First-principles data

| crystal | case | functional | remark | result |
|---|---|---|---|---|
| aqueous cleavage of the Si-O bond of Si(CH3)3-OSiH3 (a cluster model of a low-k organosilicate) by acetic acid | 3 further explicit waters, etchant at 1 mol/L, associative path | ωB97M-V/SMD//B3LYP-D4 | this method missed its lab check | Gibbs energy of the reactant complex relative to the separated reactants (25 °C) 25.5 kJ/mol; Gibbs energy of the first transition state relative to the separated reactants (Si-O forms, 25 °C) 115.3 kJ/mol; Gibbs energy of the intermediate relative to the separated reactants (adduct, 25 °C) 111.4 kJ/mol; Gibbs energy of the product complex relative to the separated reactants (25 °C) 46.7 kJ/mol |
| nucleophilic attack by F⁻(aq) on the SiON model cluster Si(NH₂)₂(OH)-OSiH₃ with rupture of the Si–O bond | 3 further explicit waters, etchant at 1 mol/L, associative path | r2SCAN-D4/SMD//B3LYP-D4 | this method missed its lab check | Gibbs energy of the reactant complex relative to the separated reactants (25 °C) 14.6 kJ/mol; Gibbs energy of the first transition state relative to the separated reactants (Si-F forms, 25 °C) 49.6 kJ/mol; Gibbs energy of the intermediate relative to the separated reactants (adduct, 25 °C) 21.6 kJ/mol; Gibbs energy of the second transition state relative to the separated reactants (Si-O breaks, 25 °C) 56.2 kJ/mol; Gibbs energy of the product complex relative to the separated reactants (25 °C) 2.4 kJ/mol |
| Si-Br bond scission by HF in the halogen-etched Si model cluster Si(SiH₃)₃-Br in water | no further explicit waters, etchant at 1 mol/L, direct path with no adduct | r2SCAN-D4/SMD//B3LYP-D4 | this method missed its lab check | Gibbs energy of the reactant complex relative to the separated reactants (25 °C) 22.0 kJ/mol; Gibbs energy of the transition state relative to the separated reactants (Si-F forms, Si-Br breaks and H transfer, 25 °C) 144.2 kJ/mol; Gibbs energy of the product complex relative to the separated reactants (25 °C) 12.9 kJ/mol |
| aqueous Si(OH)₃-Cl + HF₂⁻ reaction (Si-Cl bond broken) | 3 further explicit waters, etchant at 1 mol/L, associative path | PBE0-D3(BJ)/SMD//B3LYP-D4 | this method missed its lab check | Gibbs energy of the reactant complex relative to the separated reactants (25 °C) 1.2 kJ/mol; Gibbs energy of the first transition state relative to the separated reactants (Si-F forms and H transfer, 25 °C) 34.4 kJ/mol; Gibbs energy of the intermediate relative to the separated reactants (adduct, 25 °C) 0.4 kJ/mol; Gibbs energy of the second transition state relative to the separated reactants (Si-Cl breaks, 25 °C) 5.3 kJ/mol; Gibbs energy of the product complex relative to the separated reactants (25 °C) -64.6 kJ/mol |
| F⁻-induced Si–O bond scission in the SiO₂ model cluster Si(OSiH₃)(OH)₂-OH in water | 3 further explicit waters, etchant at 1 mol/L, associative path | r2SCAN-D4/SMD//B3LYP-D4 | this method missed its lab check | Gibbs energy of the reactant complex relative to the separated reactants (25 °C) -2.1 kJ/mol; Gibbs energy of the first transition state relative to the separated reactants (Si-F forms, 25 °C) 43.5 kJ/mol; Gibbs energy of the intermediate relative to the separated reactants (adduct, 25 °C) 21.0 kJ/mol; Gibbs energy of the second transition state relative to the separated reactants (Si-O breaks and 2 H transfers, 25 °C) 65.8 kJ/mol; Gibbs energy of the product complex relative to the separated reactants (25 °C) 14.0 kJ/mol |
| wet-etch reaction in which aqueous HF₂⁻ breaks the Si-Si bond of silicon modeled as a Si(OH)₃-SiH₂OH cluster | 3 further explicit waters, etchant at 1 mol/L, associative path | LC-ωPBE-D3(BJ)/SMD//B3LYP-D4 | this method missed its lab check | Gibbs energy of the reactant complex relative to the separated reactants (25 °C) 8.3 kJ/mol; Gibbs energy of the first transition state relative to the separated reactants (Si-F forms and H transfer, 25 °C) 42.0 kJ/mol; Gibbs energy of the first intermediate relative to the separated reactants (adduct, 25 °C) 35.0 kJ/mol; Gibbs energy of the second transition state relative to the separated reactants (Si-Si breaks, 25 °C) 85.8 kJ/mol; Gibbs energy of the second intermediate relative to the separated reactants (with the bond broken and a new group on the center, 25 °C) 58.6 kJ/mol; Gibbs energy of the third transition state relative to the separated reactants (2 H transfers, 25 °C) 61.8 kJ/mol |
| oxidative attack of aqueous HO₂⁻ on the Si–Sn bond of the SiH₂(OH)–SnH₃ cluster model of SiGeSn | 3 further explicit waters, etchant at 1 mol/L, multistep oxidation | ωB97M-V/C-PCM//B3LYP-D4 | this method missed its lab check | Gibbs energy of the reactant complex relative to the separated reactants (25 °C) -20.1 kJ/mol; Gibbs energy of the first transition state relative to the separated reactants (Si-O forms, 25 °C) 11.3 kJ/mol; Gibbs energy of the first intermediate relative to the separated reactants (adduct, 25 °C) -14.8 kJ/mol; Gibbs energy of the second transition state relative to the separated reactants (Si-Sn breaks, 25 °C) -6.2 kJ/mol; Gibbs energy of the second intermediate relative to the separated reactants (with the bond broken and a new group on the center, 25 °C) -62.8 kJ/mol; Gibbs energy of the third transition state relative to the separated reactants (Sn-O forms and O-O breaks, 25 °C) -24.2 kJ/mol |
| the aqueous cleavage of the Ga-N bond of Ga(OH)2(H2O)-NH2 (a cluster model of GaN) by H3PO4 | 3 further explicit waters, etchant at 1 mol/L, a path on which the metal first binds the new group | ωB97M-V/C-PCM//B3LYP-D4 | this method missed its lab check; includes the metal's uptake of water; the metal may hold too few waters | Gibbs energy of the reactant complex relative to the separated reactants (25 °C) 4.6 kJ/mol; Gibbs energy of the first transition state relative to the separated reactants (Ga-O forms and 2 H transfers, 25 °C) 18.2 kJ/mol; Gibbs energy of the intermediate relative to the separated reactants (with the bond whole and a new group other than water on the metal, 25 °C) -33.6 kJ/mol; Gibbs energy of the second transition state relative to the separated reactants (Ga-N breaks, 25 °C) 26.0 kJ/mol; Gibbs energy of the product complex relative to the separated reactants (25 °C) -40.8 kJ/mol |
| aqueous cleavage of the Si-O bond of Si(CH3)2-O in the ring Si(CH3)2O(SiH2O)2 (a cluster model of a low-k organosilicate) by acid hydrolysis with H3O⁺ | 3 further explicit waters, etchant at 1 mol/L, direct path with no adduct | r2SCAN-D4/SMD//B3LYP-D4 | this method missed its lab check; probably too high, as the hydronium must stay beside the bond | Gibbs energy of the reactant complex relative to the separated reactants (25 °C) 33.3 kJ/mol; Gibbs energy of the transition state relative to the separated reactants (Si-O forms, Si-O breaks and 2 H transfers, 25 °C) 99.3 kJ/mol; Gibbs energy of the product complex relative to the separated reactants (25 °C) 35.8 kJ/mol |
| wet chemical oxidation of the In-N bond in InN (cluster model In(OH)₂(H₂O)-NH₂) by aqueous H₂O₂ | 3 further explicit waters, etchant at 1 mol/L, multistep oxidation | r2SCAN-D4/SMD//B3LYP-D4 | this method missed its lab check; includes the metal's uptake of water; the metal may hold too few waters | Gibbs energy of the reactant complex relative to the separated reactants (25 °C) -21.4 kJ/mol; Gibbs energy of the first transition state relative to the separated reactants (In-O forms, 25 °C) 12.1 kJ/mol; Gibbs energy of the intermediate relative to the separated reactants (with the bond whole and a new group other than water on the metal, 25 °C) -24.3 kJ/mol; Gibbs energy of the second transition state relative to the separated reactants (In-O forms, N-O forms, In-N breaks and O-O breaks, 25 °C) 78.9 kJ/mol; Gibbs energy of the product complex relative to the separated reactants (25 °C) -93.6 kJ/mol |
| the aqueous cleavage of the Si-N bond of SiF3-NHSiH3 (a cluster model of silicon nitride) by H3PO4 with H3O⁺ | 3 further explicit waters, etchant at 1 mol/L, its parts already together, associative path | r2SCAN-D4/SMD//B3LYP-D4 | this method missed its lab check | Gibbs energy of the reactant complex relative to the separated reactants (25 °C) 26.6 kJ/mol; Gibbs energy of the first intermediate relative to the separated reactants (adduct, 25 °C) 14.8 kJ/mol; Gibbs energy of the second transition state relative to the separated reactants (H transfer, 25 °C) 23.0 kJ/mol; Gibbs energy of the second intermediate relative to the separated reactants (adduct, 25 °C) -17.2 kJ/mol; Gibbs energy of the third transition state relative to the separated reactants (Si-O forms and H transfer, 25 °C) -4.7 kJ/mol; Gibbs energy of the third intermediate relative to the separated reactants (adduct, 25 °C) -40.1 kJ/mol |
| bond-breaking attack of water aided by F⁻ on the Si–Si bond of the Si model cluster Si(OH)₃-SiH₃ in aqueous solution | 3 further explicit waters, etchant at 1 mol/L, associative path | ωB97M-V/SMD//B3LYP-D4 | this method missed its lab check | Gibbs energy of the reactant complex relative to the separated reactants (25 °C) 8.9 kJ/mol; Gibbs energy of the first transition state relative to the separated reactants (Si-O forms, 25 °C) 57.9 kJ/mol; Gibbs energy of the first intermediate relative to the separated reactants (adduct, 25 °C) 57.5 kJ/mol; Gibbs energy of the second transition state relative to the separated reactants (Si-Si breaks and H transfer, 25 °C) 71.9 kJ/mol; Gibbs energy of the second intermediate relative to the separated reactants (with the bond broken and a new group on the center, 25 °C) 38.6 kJ/mol; Gibbs energy of the third transition state relative to the separated reactants (3 H transfers, 25 °C) 40.0 kJ/mol |
| reaction SiH(SiH₃)(OH)-SiH₃ + HF (Si-Si cleavage, aqueous, Si cluster model) | 3 further explicit waters, etchant at 1 mol/L, associative path | ωB97M-V/SMD//B3LYP-D4 | this method missed its lab check | Gibbs energy of the reactant complex relative to the separated reactants (25 °C) 21.7 kJ/mol; Gibbs energy of the intermediate relative to the separated reactants (adduct, 25 °C) 59.1 kJ/mol; Gibbs energy of the second transition state relative to the separated reactants (Si-Si breaks and 2 H transfers, 25 °C) 84.7 kJ/mol; Gibbs energy of the product complex relative to the separated reactants (25 °C) -96.4 kJ/mol |
| F⁻-induced Si–N bond scission in Si(NHSiH₃)₃-NH₂ (a cluster representing silicon nitride) in water | 3 further explicit waters, etchant at 1 mol/L, associative path | PBE0-D3(BJ)/SMD//B3LYP-D4 | this method missed its lab check | Gibbs energy of the reactant complex relative to the separated reactants (25 °C) 24.7 kJ/mol; Gibbs energy of the first transition state relative to the separated reactants (Si-F forms, 25 °C) 56.5 kJ/mol; Gibbs energy of the first intermediate relative to the separated reactants (adduct, 25 °C) 46.7 kJ/mol; Gibbs energy of the second intermediate relative to the separated reactants (adduct, 25 °C) 37.0 kJ/mol; Gibbs energy of the third transition state relative to the separated reactants (Si-N breaks, 25 °C) 65.2 kJ/mol; Gibbs energy of the product complex relative to the separated reactants (25 °C) -6.7 kJ/mol |
| the aqueous cleavage of the Si-Ge bond of Si(GeH3)(OH)2-GeH3 (a cluster model of SiGe) by water (helped by H3PO4) | 3 further explicit waters, etchant at 1 mol/L, associative path | PBE0-D3(BJ)/SMD//B3LYP-D4 | this method missed its lab check | Gibbs energy of the reactant complex relative to the separated reactants (25 °C) 14.8 kJ/mol; Gibbs energy of the first transition state relative to the separated reactants (Si-O forms, 25 °C) 68.5 kJ/mol; Gibbs energy of the first intermediate relative to the separated reactants (adduct, 25 °C) 64.7 kJ/mol; Gibbs energy of the second transition state relative to the separated reactants (Si-Ge breaks and H transfer, 25 °C) 79.9 kJ/mol; Gibbs energy of the second intermediate relative to the separated reactants (with the bond broken and a new group on the center, 25 °C) 60.8 kJ/mol; Gibbs energy of the third transition state relative to the separated reactants (2 H transfers, 25 °C) 64.6 kJ/mol |
| aqueous oxidation of the Ge-Ge bond of Ge(GeH3)(OH)2-GeH3 (a cluster model of germanium) by peracetic acid with HF | 3 further explicit waters, etchant at 1 mol/L, its parts already together, multistep oxidation | PBE0-D3(BJ)/SMD//B3LYP-D4 | this method missed its lab check | Gibbs energy of the reactant complex relative to the separated reactants (25 °C) 2.3 kJ/mol; Gibbs energy of the intermediate relative to the separated reactants (adduct, 25 °C) 21.8 kJ/mol; Gibbs energy of the second transition state relative to the separated reactants (2 Ge-O bonds form, Ge-Ge breaks and O-O breaks, 25 °C) 74.0 kJ/mol; Gibbs energy of the product complex relative to the separated reactants (25 °C) -360.5 kJ/mol |
| HF₂⁻ attack on a SiF₃-OSi(OH)₂F cluster representing SiO₂ with Si–O bond rupture in aqueous medium | 3 further explicit waters, etchant at 1 mol/L, associative path | r2SCAN-D4/SMD//B3LYP-D4 | this method missed its lab check | Gibbs energy of the reactant complex relative to the separated reactants (25 °C) -11.9 kJ/mol; Gibbs energy of the first transition state relative to the separated reactants (Si-F forms and H transfer, 25 °C) -4.4 kJ/mol; Gibbs energy of the first intermediate relative to the separated reactants (adduct, 25 °C) -46.2 kJ/mol; Gibbs energy of the second transition state relative to the separated reactants (Si-F forms and H transfer, 25 °C) -23.5 kJ/mol; Gibbs energy of the second intermediate relative to the separated reactants (adduct, 25 °C) -50.5 kJ/mol; Gibbs energy of the third intermediate relative to the separated reactants (adduct, 25 °C) -57.5 kJ/mol |
| the aqueous cleavage of the B-O bond of B(OH)2-OSi(OH)3 (a cluster model of borosilicate glass) by water (helped by F⁻) | 3 further explicit waters, etchant at 1 mol/L, associative path | PBE0-D3(BJ)/SMD//B3LYP-D4 | this method missed its lab check | Gibbs energy of the reactant complex relative to the separated reactants (25 °C) -1.7 kJ/mol; Gibbs energy of the first transition state relative to the separated reactants (B-O forms, 25 °C) 27.1 kJ/mol; Gibbs energy of the first intermediate relative to the separated reactants (adduct, 25 °C) 20.3 kJ/mol; Gibbs energy of the second transition state relative to the separated reactants (H transfer, 25 °C) 22.5 kJ/mol; Gibbs energy of the second intermediate relative to the separated reactants (adduct, 25 °C) 16.5 kJ/mol; Gibbs energy of the third transition state relative to the separated reactants (B-O breaks and H transfer, 25 °C) 40.6 kJ/mol |
| aqueous-phase Zn–O bond scission by HBr in the Zn(OH)(H₂O)₂–OZn(OH)(H₂O)₂ cluster model of In-, Ga-, Zn- or Sn-based oxides (IGZO, ITO, etc.) | 3 further explicit waters, etchant at 1 mol/L, its parts already together, a path on which the metal first binds the new group | ωB97M-V/C-PCM//B3LYP-D4 | this method missed its lab check; includes the metal's uptake of water; the metal may hold too few waters; forms with a further bridge, which can be much lower, were left out | Gibbs energy of the reactant complex relative to the separated reactants (25 °C) -76.4 kJ/mol; Gibbs energy of the first transition state relative to the separated reactants (Zn-Br forms and Zn-O breaks, 25 °C) -61.7 kJ/mol; Gibbs energy of the intermediate relative to the separated reactants (with the bond whole and a new group other than water on the metal, 25 °C) -101.6 kJ/mol; Gibbs energy of the second transition state relative to the separated reactants (Zn-O forms and Zn-O breaks, 25 °C) -72.3 kJ/mol; Gibbs energy of the product complex relative to the separated reactants (25 °C) -92.4 kJ/mol |
| Si-Si bond scission (Si cluster model: Si(OH)₃-SiH₃, etchant: HF + H₃O⁺, solvent: water) | 3 further explicit waters, etchant at 1 mol/L, its parts already together, associative path | ωB97M-V/C-PCM//B3LYP-D4 | this method missed its lab check | Gibbs energy of the reactant complex relative to the separated reactants (25 °C) 25.9 kJ/mol; Gibbs energy of the first transition state relative to the separated reactants (Si-F forms and H transfer, 25 °C) 65.1 kJ/mol; Gibbs energy of the intermediate relative to the separated reactants (adduct, 25 °C) 64.4 kJ/mol; Gibbs energy of the second transition state relative to the separated reactants (Si-Si breaks and 2 H transfers, 25 °C) 119.4 kJ/mol; Gibbs energy of the product complex relative to the separated reactants (25 °C) -110.4 kJ/mol |
| wet-etch reaction in which aqueous F⁻ breaks the Si-Si bond of silicon modeled as a SiH₂(SiH₃)-SiH₃ cluster | 3 further explicit waters, etchant at 1 mol/L, associative path | ωB97M-V/C-PCM//B3LYP-D4 | this method missed its lab check | Gibbs energy of the reactant complex relative to the separated reactants (25 °C) 42.4 kJ/mol; Gibbs energy of the first transition state relative to the separated reactants (Si-F forms, 25 °C) 63.1 kJ/mol; Gibbs energy of the first intermediate relative to the separated reactants (adduct, 25 °C) 55.0 kJ/mol; Gibbs energy of the second intermediate relative to the separated reactants (with the bond broken and a new group on the center, 25 °C) 89.6 kJ/mol; Gibbs energy of the third transition state relative to the separated reactants (Si-O forms and H transfer, 25 °C) 89.4 kJ/mol; Gibbs energy of the product complex relative to the separated reactants (25 °C) -33.7 kJ/mol |
| the aqueous cleavage of the Ti-N bond of Ti(OH)3-NHTi(OH)3 (a cluster model of the oxidised surface of a nitride of Ti) by HF with H3O⁺ | 3 further explicit waters, etchant at 1 mol/L, its parts already together, a path on which the metal first binds the new group | PBE0-D3(BJ)/SMD//B3LYP-D4 | this method missed its lab check; includes the metal's uptake of water; the metal may hold too few waters; forms with a further bridge, which can be much lower, were left out | Gibbs energy of the reactant complex relative to the separated reactants (25 °C) -47.4 kJ/mol; Gibbs energy of the first transition state relative to the separated reactants (Ti-F forms, 25 °C) -28.7 kJ/mol; Gibbs energy of the intermediate relative to the separated reactants (with the bond whole and a new group other than water on the metal, 25 °C) -73.0 kJ/mol; Gibbs energy of the second transition state relative to the separated reactants (Ti-N breaks, 25 °C) -54.3 kJ/mol; Gibbs energy of the product complex relative to the separated reactants (25 °C) -135.3 kJ/mol |
| HBr-mediated Al–O bond scission in the Al₂O₃ model cluster Al(OH)₂(H₂O)-OAl(OH)₂(H₂O) in water | 3 further explicit waters, etchant at 1 mol/L, its parts already together, direct path with no adduct | r2SCAN-D4/SMD//B3LYP-D4 | this method missed its lab check; includes the metal's uptake of water; the metal may hold too few waters; forms with a further bridge, which can be much lower, were left out | Gibbs energy of the reactant complex relative to the separated reactants (25 °C) -36.9 kJ/mol; Gibbs energy of the transition state relative to the separated reactants (Al-Br forms and Al-O breaks, 25 °C) 15.6 kJ/mol; Gibbs energy of the product complex relative to the separated reactants (25 °C) -2.5 kJ/mol |
| Si–O bond-breaking reaction between the F⁻ ion and Si(OH)₂F-OH under aqueous conditions | 3 further explicit waters, etchant at 1 mol/L, associative path | LC-ωPBE-D3(BJ)/SMD//B3LYP-D4 | this method missed its lab check | Gibbs energy of the reactant complex relative to the separated reactants (25 °C) 9.3 kJ/mol; Gibbs energy of the first transition state relative to the separated reactants (Si-F forms, 25 °C) 29.5 kJ/mol; Gibbs energy of the intermediate relative to the separated reactants (adduct, 25 °C) 7.6 kJ/mol; Gibbs energy of the second transition state relative to the separated reactants (Si-O breaks and H transfer, 25 °C) 83.5 kJ/mol; Gibbs energy of the product complex relative to the separated reactants (25 °C) 8.5 kJ/mol |
| the aqueous cleavage of the Si-Si bond of SiH3-SiH3 (a cluster model of silicon) by HF with acetic acid | 3 further explicit waters, etchant at 1 mol/L, its parts already together, direct path with no adduct | r2SCAN-D4/SMD//B3LYP-D4 | this method missed its lab check | Gibbs energy of the reactant complex relative to the separated reactants (25 °C) 29.2 kJ/mol; Gibbs energy of the transition state relative to the separated reactants (Si-F forms, Si-Si breaks and 4 H transfers, 25 °C) 105.3 kJ/mol; Gibbs energy of the product complex relative to the separated reactants (25 °C) -46.2 kJ/mol |
| aqueous oxidation of the Ge-Ge bond of GeH(SiH3)2-GeH3 (a cluster model of SiGe) by peracetic acid | 3 further explicit waters, etchant at 1 mol/L, one-step oxidation | ωB97M-V/SMD//B3LYP-D4 | this method missed its lab check | Gibbs energy of the reactant complex relative to the separated reactants (25 °C) 20.6 kJ/mol; Gibbs energy of the product complex relative to the separated reactants (25 °C) -321.2 kJ/mol |
| attack by HF₂⁻(aq) on the SiON model cluster Si(OSiH₃)₂(NH₂)-OSiH₃ with rupture of the Si–O bond | 3 further explicit waters, etchant at 1 mol/L, associative path | LC-ωPBE-D3(BJ)/SMD//B3LYP-D4 | this method missed its lab check | Gibbs energy of the reactant complex relative to the separated reactants (25 °C) 39.6 kJ/mol; Gibbs energy of the first intermediate relative to the separated reactants (adduct, 25 °C) -18.6 kJ/mol; Gibbs energy of the second transition state relative to the separated reactants (Si-F forms, 25 °C) 16.5 kJ/mol; Gibbs energy of the second intermediate relative to the separated reactants (adduct, 25 °C) -32.5 kJ/mol; Gibbs energy of the third transition state relative to the separated reactants (Si-O breaks, 25 °C) 43.0 kJ/mol; Gibbs energy of the product complex relative to the separated reactants (25 °C) -10.1 kJ/mol |
| aqueous cleavage of the Si-O bond of SiF2-O in the ring SiF2O(SiH2O)4 (a cluster model of SiO2) by HF with H3O⁺ | 3 further explicit waters, etchant at 1 mol/L, its parts already together, associative path | ωB97M-V/SMD//B3LYP-D4 | this method missed its lab check | Gibbs energy of the reactant complex relative to the separated reactants (25 °C) 36.5 kJ/mol; Gibbs energy of the first transition state relative to the separated reactants (Si-F forms and H transfer, 25 °C) 53.5 kJ/mol; Gibbs energy of the first intermediate relative to the separated reactants (adduct, 25 °C) 34.9 kJ/mol; Gibbs energy of the second intermediate relative to the separated reactants (adduct, 25 °C) 47.0 kJ/mol; Gibbs energy of the product complex relative to the separated reactants (25 °C) 28.7 kJ/mol |
| splitting of the Zr–N bond of Zr(OH)₃-NHZr(OH)₃ (a molecular model of the oxidised surface of zirconium nitride) on reaction with H₃PO₄ in water | 3 further explicit waters, etchant at 1 mol/L, a path on which the metal first binds the new group | ωB97M-V/SMD//B3LYP-D4 | this method missed its lab check; includes the metal's uptake of water; the metal may hold too few waters; forms with a further bridge, which can be much lower, were left out | Gibbs energy of the reactant complex relative to the separated reactants (25 °C) -155.8 kJ/mol; Gibbs energy of the first transition state relative to the separated reactants (Zr-O forms, 25 °C) -154.1 kJ/mol; Gibbs energy of the intermediate relative to the separated reactants (with the bond whole and a new group other than water on the metal, 25 °C) -193.7 kJ/mol; Gibbs energy of the product complex relative to the separated reactants (25 °C) -228.2 kJ/mol |
| aqueous cleavage of the P-O bond of [PH(O)(OH)-OPH(O)2]⁻ by water | 3 further explicit waters, in pure water, direct path with no adduct | r2SCAN-D4/SMD//B3LYP-D4 | this method missed its lab check | Gibbs energy of the reactant complex relative to the separated reactants (25 °C) -18.2 kJ/mol; Gibbs energy of the transition state relative to the separated reactants (P-O forms, P-O breaks and H transfer, 25 °C) 80.9 kJ/mol; Gibbs energy of the product complex relative to the separated reactants (25 °C) -43.7 kJ/mol |
| the aqueous cleavage of the Si-N bond of Si(NHSiH3)2(NH2)-NH2 (a cluster model of silicon nitride) by HF | 3 further explicit waters, etchant at 1 mol/L, associative path | LC-ωPBE-D3(BJ)/SMD//B3LYP-D4 | this method missed its lab check | Gibbs energy of the reactant complex relative to the separated reactants (25 °C) -7.2 kJ/mol; Gibbs energy of the first transition state relative to the separated reactants (Si-F forms, 25 °C) 13.9 kJ/mol; Gibbs energy of the first intermediate relative to the separated reactants (adduct, 25 °C) -48.0 kJ/mol; Gibbs energy of the second intermediate relative to the separated reactants (adduct, 25 °C) -45.3 kJ/mol; Gibbs energy of the second transition state relative to the separated reactants (Si-N breaks, 25 °C) -21.6 kJ/mol; Gibbs energy of the product complex relative to the separated reactants (25 °C) -87.7 kJ/mol |
| Si–N bond cleavage in the silicon nitride cluster model Si(NHSiH₃)₂F-NHSiH₃ by F⁻ with NH₄⁺ in aqueous solution | 3 further explicit waters, etchant at 1 mol/L, its parts already together, associative path | ωB97M-V/C-PCM//B3LYP-D4 | this method missed its lab check | Gibbs energy of the reactant complex relative to the separated reactants (25 °C) 27.8 kJ/mol; Gibbs energy of the first transition state relative to the separated reactants (Si-F forms, 25 °C) 48.7 kJ/mol; Gibbs energy of the first intermediate relative to the separated reactants (adduct, 25 °C) 5.6 kJ/mol; Gibbs energy of the second transition state relative to the separated reactants (H transfer, 25 °C) 34.1 kJ/mol; Gibbs energy of the second intermediate relative to the separated reactants (adduct, 25 °C) 21.6 kJ/mol; Gibbs energy of the third transition state relative to the separated reactants (Si-N breaks, 25 °C) 33.6 kJ/mol |